Compound	Case	Functional	Remark	Result
a-InGaZnO4 (low density, 5.53 g/cc)	Zn atom (bonded to 4 O at 1.89 to 2.04 Å), non-defective cell, melt-quench realization 6	r2SCAN with semicore states	such values missed their lab check; a learned potential made the glass	quadrupole coupling C_Q of ⁶⁷Zn -29.6 MHz
non-crystalline In-Zn oxide of metal composition In:Zn = 1:3	Zn atom (bonded to 4 O at 1.94 to 2.08 Å) (the higher in coupling of 2 such), non-defective cell, melt-quench realization 4	r2SCAN	such values missed their lab check; a learned potential made the glass	quadrupole coupling C_Q of ⁶⁷Zn 27.7 MHz; field-gradient asymmetry η 0.47
amorphous In-Ga-Zn-O (In:Ga:Zn = 1:1:4)	Zn atom (bonded to 4 O; 2.51 Å from the defect) at interstitial H (charge -1; as H on metal; nearest metals Zn at 1.7 Å, In at 1.9 Å, Zn at 2.5 Å, In at 2.9 Å and Zn at 3.2 Å)	HSE06 on r2SCAN geometries	such values missed their lab check; a learned potential made the glass; usually not the lowest form at this charge	quadrupole coupling C_Q of ⁶⁷Zn -17.9 MHz
amorphous In-Ga-Zn-O (In:Ga:Zn = 2:1:2)	Zn atom (bonded to 4 O; 3.91 Å from the defect) at an O vacancy (charge 0; the missing O was bonded to 2 In and 2 Zn; nearest metals Zn at 1.8 Å, In at 1.9 Å, Zn at 2.2 Å, In at 2.5 Å and In at 2.9 Å)	HSE06 on r2SCAN geometries	such values missed their lab check; a learned potential made the glass; it may ionize in a larger cell	quadrupole coupling C_Q of ⁶⁷Zn -26.4 MHz